formula	symmetry	case	functional	result
B7N5P2	R3m	Te_P center (site 1 of 2), 16.7% Te doping	r2SCAN meta-GGA	electronic density of states near the Fermi level (within about 0.4 eV) 0.081 states/eV per atom
Fe3RhSb8	P2/m	-	OFR2	electronic density of states near the Fermi level (within about 0.4 eV) 0.559 states/eV per atom; spin polarization P close to the Fermi level -22.71 %; largest local spin magnetic moment μ_spin 0.893 μB
Mg8Pt2Bi3	Cmmm	V_Bi^{0} center (11-fold site), 26-atom supercell	HLE17	electronic density of states near the Fermi level (within about 0.4 eV) 0.328 states/eV per atom
Ba4Ge2O	P21/m	Al_Ge center (site 1 of 2), 1 in every 8 substituted	WC	electronic density of states near the Fermi level (within about 0.4 eV) 0.421 states/eV per atom